ZnCd4S2Te3 (R3m) was studied in LDA+U, where its atomic volume equals 27.9 Å³/atom.

Within r2SCAN, Nb2AuC (R3m) is found to have a ρab (phonon-limited, 300 K) of 36.31 micro-ohm cm, a c-axis ρe-ph at 300 K of 45.35 micro-ohm cm, a total EPC strength λ of 0.844 and a mean free path of electrons at 300 K of 2.738 nm.

Within HSE06+D3(BJ), VNbS3Te (P3m1, #156) is found to have an atomic volume of 18.9 Å³/atom.

Sn3Mg2S3Se2 (R-3m, #166) (on the lattice of Mg2Pb3S3Se2) was studied in HSE06, where its calculated lowest direct band-gap energy E_dir equals 0.752 eV.